B3N2P in Fmm2
functional: rev-vdW-DF2
calculated band gap: 0.25 eV